Q: What does PBEsol give for tetragonal Al2 Ni1 Pt1 in P4/mmm, #123 (on the lattice of RhPtAl2)?
A: The net spin moment is 0.00 Bohr magnetons per atom.

Q: What does DD-RSH-CAM give for cubic Ba3 O5 Ti1 in P-43m, #215?
A: The calculated Eg is 4.82 eV.

Task: estimate the SCAN result for monoclinic Mo1 Pt1 Te4 in C2/m, #12 (remark: doubtful: it includes the strain energy of another functional's geometry).
Answer: ΔEf -0.19 eV/atom

Task: estimate the r2SCAN result for orthorhombic Cd1 Mn1 Pd1 Ti1 in Pmmm, #47 (-0.75% biaxial strain in the (010) plane) (remark: doubtful).
Answer: DOS near EF (about ±0.2 eV) 0.689 states/eV per atom, mean Fermi velocity ⟨vF⟩ 3.589 10⁵ m/s, spin polarization around the Fermi energy -18.18 % and maximum local spin moment 3.218 μB

Task: estimate the PBEsol result for rhombohedral Ga1 Sb3 Te4 Y8 in R-3m, #166.
Answer: mean atomic volume 28.1 Å3/atom

Task: estimate the rVV10 result for triclinic C20H16Br2 in P-1, #2 (+1.6% biaxial strain in the (001) plane, other dimensions held) (remark: doubtful).
Answer: CBM effective mass 1.63 m_e

Q: What does HSE06 give for rhombohedral Ac1 Bi1 Cd2 O6 in R3, #146 (R3 order with 50% unlike pairs)?
A: The energy relative to the R3 ordering with 71% unlike pairs is -0.061 meV atom⁻¹.

Q: What does PBEsol give for trigonal Al1 As2 In2 P1 in P3m1, #156 (at 3 GPa)?
A: The CBM effective mass is 0.06 m_e.